DFT results

HSE06 gives a neutral Mg vacancy (next to 6 Al, 1 Ba and 7 Mg) in BaMg7Al5 (space group Cm) (26-atom cell, from the pure elements) (remark: doubtful: it includes the strain energy of another functional's geometry) a defect formation energy of 1.02 eV.
r²SCAN gives neutral V$_{O}$ (site 11 of 12) in TiFe$_{3}$Bi$_{3}$PbO$_{12}$ (space group P1) (40-atom simulation cell, with respect to the elemental phases) (remark: not the ground state) a defect formation energy of 3.67 eV.
r2SCAN+SOC predicts that a neutral Ge-on-Cd antisite in Cd2GeSe4 (space group I-42m) (35-atom cell, from the pure elements) (remark: doubtful: it includes the strain energy of another functional's geometry) has a defect formation energy of 1.94 eV.
r2SCAN+SOC predicts that neutral V$_{Sb}$ (site 2 of 3) in Ga$_{6}$AsSb$_{5}$ (space group R3) (24-atom simulation cell, with respect to the elemental phases) (remark: doubtful: it includes the strain energy of another functional's geometry) has a defect formation energy of 2.84 eV.
GGA-PBEsol gives neutral V$_{Se}$ in CoRb$_{2}$Se$_{2}$ (space group Ibam) (30-atom simulation cell, with respect to the elemental phases) (remark: not the ground state) a defect formation energy of 2.21 eV.
r²SCAN predicts that neutral V$_{Sc}$ in Al$_{3}$Co$_{4}$Sc (space group P4/mmm) (32-atom simulation cell, with respect to the elemental phases) has a defect formation energy of 3.51 eV.
HSE06 predicts that neutral V$_{S}$ (site 2 of 3) in Cd$_{2}$Pb$_{3}$S$_{5}$ (space group C2/m) (30-atom simulation cell, with respect to the elemental phases) (remark: doubtful: it includes the strain energy of another functional's geometry) has a defect formation energy of 2.33 eV.
BEEF-vdW gives a neutral Co vacancy (site 1 of 2) in Fe5Co3 (space group P4/mmm) (32-atom cell, Fe-rich) (remark: doubtful: it includes the strain energy of another functional's geometry) a defect formation energy of 1.53 eV.